Relaxed structures from a DFT study of GeTe (R3m); polar rhombohedral structure, in shear on (10-11) along [-12-10]

They can include metastable forms, forms that only their symmetry keeps from distorting, and reference structures, such as a clean host or a free molecule. Many lattices were held, and may come from another functional.

The crystal (1 Ge and 1 Te atoms), relaxed in r2SCAN with its shear strain held at 1.4% and its other strains free:
2
Lattice="0.0265 2.7471 3.4472 2.0634 3.8775 0 -2.1247 3.8775 0" pbc="T T T"
Ge -0.008 2.437 0.8
Te -0.026 8.065 2.647

The crystal (1 Ge and 1 Te atoms), relaxed in r2SCAN with its shear strain held at 3.5% and its other strains free:
2
Lattice="0.0634 2.7482 3.4518 2.0126 3.8759 0 -2.1742 3.8759 0" pbc="T T T"
Ge -0.021 2.436 0.801
Te -0.077 8.064 2.651

The crystal (1 Ge and 1 Te atoms), relaxed in r2SCAN with its shear strain held at 2.45% and its other strains free:
2
Lattice="0.0441 2.7466 3.4489 2.0371 3.8765 0 -2.1512 3.8765 0" pbc="T T T"
Ge -0.015 2.436 0.8
Te -0.055 8.064 2.648

The crystal (1 Ge and 1 Te atoms), relaxed in r2SCAN with its shear strain held at 2.98% and its other strains free:
2
Lattice="0.0521 2.7489 3.4499 2.0222 3.8776 0 -2.1652 3.8776 0" pbc="T T T"
Ge -0.019 2.437 0.801
Te -0.072 8.067 2.649

The crystal (1 Ge and 1 Te atoms), relaxed in r2SCAN with its shear strain held at 5.25% and its other strains free:
2
Lattice="0.092 2.7664 3.4559 1.9663 3.8876 0 -2.2177 3.8876 0" pbc="T T T"
Ge -0.034 2.441 0.803
Te -0.126 8.101 2.653

The crystal (1 Ge and 1 Te atoms), relaxed in r2SCAN with its shear strain held at 4.37% and its other strains free:
2
Lattice="0.0754 2.7591 3.4516 1.9868 3.8853 0 -2.1995 3.8853 0" pbc="T T T"
Ge -0.028 2.44 0.802
Te -0.109 8.09 2.649

The crystal (1 Ge and 1 Te atoms), relaxed in r2SCAN with its shear strain held at 5.68% and its other strains free:
2
Lattice="0.0987 2.7708 3.4558 1.9547 3.8915 0 -2.2291 3.8915 0" pbc="T T T"
Ge -0.037 2.443 0.803
Te -0.139 8.111 2.653

The crystal (1 Ge and 1 Te atoms), relaxed in PBEsol with its shear strain held at 1.4% and its other strains free:
2
Lattice="0.0271 2.5062 3.4092 2.0514 3.6827 0 -2.1121 3.6827 0" pbc="T T T"
Ge -0.008 2.359 0.815
Te -0.025 7.512 2.594

The crystal (1 Ge and 1 Te atoms), relaxed in PBEsol with its shear strain held at 3.5% and its other strains free:
2
Lattice="0.0665 2.5106 3.4136 2.0031 3.6831 0 -2.1582 3.6831 0" pbc="T T T"
Ge -0.021 2.36 0.816
Te -0.068 7.517 2.598

The crystal (1 Ge and 1 Te atoms), relaxed in PBEsol with its shear strain held at 7% and its other strains free:
2
Lattice="0.1261 2.5278 3.4239 1.911 3.6889 0 -2.2419 3.6889 0" pbc="T T T"
Ge -0.045 2.36 0.82
Te -0.16 7.545 2.604

The crystal (1 Ge and 1 Te atoms), relaxed in PBEsol with its shear strain held at 10.5% and its other strains free:
2
Lattice="0.2016 2.3607 3.5044 1.8953 3.5999 0 -2.3547 3.5999 0" pbc="T T T"
Ge 0.061 2.348 0.991
Te -0.319 7.212 2.514

The crystal (1 Ge and 1 Te atoms), relaxed in PBEsol with its shear strain held at 5.25% and its other strains free:
2
Lattice="0.0966 2.518 3.4171 1.9585 3.6869 0 -2.2005 3.6869 0" pbc="T T T"
Ge -0.032 2.36 0.817
Te -0.113 7.532 2.6

The crystal (1 Ge and 1 Te atoms), relaxed in PBEsol with its shear strain held at 6.12% and its other strains free:
2
Lattice="0.1116 2.5224 3.4196 1.9356 3.6882 0 -2.2208 3.6882 0" pbc="T T T"
Ge -0.038 2.36 0.819
Te -0.135 7.539 2.601

The crystal (1 Ge and 1 Te atoms), relaxed in PBEsol with its shear strain held at 8.75% and its other strains free:
2
Lattice="0.1562 2.5401 3.4292 1.8648 3.6943 0 -2.2824 3.6943 0" pbc="T T T"
Ge -0.059 2.36 0.824
Te -0.202 7.568 2.605

The crystal (1 Ge and 1 Te atoms), relaxed in PBEsol with its shear strain held at 9.63% and its other strains free:
2
Lattice="0.1697 2.5488 3.4336 1.8381 3.6982 0 -2.3041 3.6982 0" pbc="T T T"
Ge -0.067 2.361 0.826
Te -0.229 7.584 2.607

The crystal (1 Ge and 1 Te atoms), relaxed in PBEsol with its shear strain held at 10.06% and its other strains free:
2
Lattice="0.1751 2.5506 3.4345 1.8238 3.699 0 -2.3173 3.699 0" pbc="T T T"
Ge -0.071 2.36 0.828
Te -0.247 7.588 2.606

The crystal (1 Ge and 1 Te atoms), relaxed in PBEsol with its shear strain held at 9.19% and its other strains free:
2
Lattice="0.1634 2.5466 3.4316 1.8521 3.698 0 -2.2927 3.698 0" pbc="T T T"
Ge -0.063 2.361 0.826
Te -0.214 7.582 2.606

The crystal (1 Ge and 1 Te atoms), relaxed in PBEsol with its shear strain held at 7.88% and its other strains free:
2
Lattice="0.1415 2.5345 3.4268 1.8877 3.6916 0 -2.2613 3.6916 0" pbc="T T T"
Ge -0.051 2.361 0.822
Te -0.181 7.557 2.604

The crystal (1 Ge and 1 Te atoms), relaxed in PBEsol with its shear strain held at 8.32% and its other strains free:
2
Lattice="0.1488 2.5381 3.4291 1.8754 3.6927 0 -2.2717 3.6927 0" pbc="T T T"
Ge -0.055 2.361 0.824
Te -0.192 7.563 2.605

The crystal (1 Ge and 1 Te atoms), relaxed in PBEsol with its shear strain held at 7.44% and its other strains free:
2
Lattice="0.1334 2.5285 3.4241 1.9001 3.6897 0 -2.2534 3.6897 0" pbc="T T T"
Ge -0.049 2.359 0.821
Te -0.171 7.549 2.603

The crystal (1 Ge and 1 Te atoms), relaxed in PBEsol with its shear strain held at 6.56% and its other strains free:
2
Lattice="0.1188 2.5242 3.4208 1.9238 3.6893 0 -2.2321 3.6893 0" pbc="T T T"
Ge -0.042 2.359 0.82
Te -0.148 7.543 2.6

The crystal (1 Ge and 1 Te atoms), relaxed in PBEsol with its shear strain held at 4.37% and its other strains free:
2
Lattice="0.0813 2.5147 3.4149 1.9808 3.6858 0 -2.1796 3.6858 0" pbc="T T T"
Ge -0.026 2.36 0.816
Te -0.091 7.526 2.599

The crystal (1 Ge and 1 Te atoms), relaxed in PBEsol with its shear strain held at 5.68% and its other strains free:
2
Lattice="0.1044 2.52 3.4199 1.9471 3.6866 0 -2.2095 3.6866 0" pbc="T T T"
Ge -0.035 2.359 0.819
Te -0.123 7.534 2.601

The crystal (1 Ge and 1 Te atoms), relaxed in PBEsol with its shear strain held at 4.81% and its other strains free:
2
Lattice="0.0887 2.5163 3.415 1.9694 3.6867 0 -2.1906 3.6867 0" pbc="T T T"
Ge -0.029 2.36 0.817
Te -0.103 7.53 2.598

The crystal (1 Ge and 1 Te atoms), relaxed in PBEsol with its shear strain held at 2.45% and its other strains free:
2
Lattice="0.0465 2.5079 3.4112 2.0272 3.6831 0 -2.1359 3.6831 0" pbc="T T T"
Ge -0.014 2.359 0.815
Te -0.048 7.515 2.596

The crystal (1 Ge and 1 Te atoms), relaxed in PBEsol with its shear strain held at 2.98% and its other strains free:
2
Lattice="0.0563 2.5099 3.412 2.0147 3.684 0 -2.1477 3.684 0" pbc="T T T"
Ge -0.017 2.36 0.815
Te -0.059 7.518 2.597

The crystal (1 Ge and 1 Te atoms), relaxed in PBEsol with its shear strain held at 3.94% and its other strains free:
2
Lattice="0.074 2.5137 3.4144 1.9917 3.685 0 -2.1689 3.685 0" pbc="T T T"
Ge -0.023 2.36 0.816
Te -0.08 7.524 2.599

The crystal (1 Ge and 1 Te atoms), relaxed in RPBE with its shear strain held at 1.4% and its other strains free:
2
Lattice="0.0304 2.8382 3.5099 2.104 3.9782 0 -2.1564 3.9782 0" pbc="T T T"
Ge -0.007 2.495 0.811
Te -0.015 8.3 2.699

The crystal (1 Ge and 1 Te atoms), relaxed in RPBE with its shear strain held at 3.5% and its other strains free:
2
Lattice="0.0772 2.8442 3.5146 2.065 3.9793 0 -2.193 3.9793 0" pbc="T T T"
Ge -0.017 2.496 0.812
Te -0.034 8.307 2.703

The crystal (1 Ge and 1 Te atoms), relaxed in RPBE with its shear strain held at 5.25% and its other strains free:
2
Lattice="0.1308 2.8791 3.5312 2.0503 3.987 0 -2.2002 3.987 0" pbc="T T T"
Ge -0.02 2.505 0.806
Te 0 8.348 2.725

The crystal (1 Ge and 1 Te atoms), relaxed in RPBE with its shear strain held at 6.12% and its other strains free:
2
Lattice="0.1652 2.8948 3.5469 2.0531 3.9808 0 -2.1922 3.9808 0" pbc="T T T"
Ge -0.018 2.507 0.8
Te 0.044 8.349 2.747

The crystal (1 Ge and 1 Te atoms), relaxed in RPBE with its shear strain held at 7.44% and its other strains free:
2
Lattice="0.2362 2.9238 3.6002 2.0803 3.9466 0 -2.1501 3.9466 0" pbc="T T T"
Ge -0.009 2.51 0.78
Te 0.175 8.307 2.82

The crystal (1 Ge and 1 Te atoms), relaxed in RPBE with its shear strain held at 7% and its other strains free:
2
Lattice="0.2062 2.9195 3.5756 2.0625 3.9678 0 -2.173 3.9678 0" pbc="T T T"
Ge -0.014 2.512 0.789
Te 0.109 8.344 2.786
